Simulation summary

Task: estimate the DFT-PBEsol result for the Cu<sub>i</sub> defect in cubic diamond (C) (defect charge -2, spin magnetic moment 1 μ<sub>B</sub>) (remark: from a small supercell, whose images affect the defect strongly).
Answer: Cu–C distance (5th nearest C atom) 2.02 Å and k<sub>stretch</sub>(Cu–C) for the 5th nearest C 3.9 eV/Å²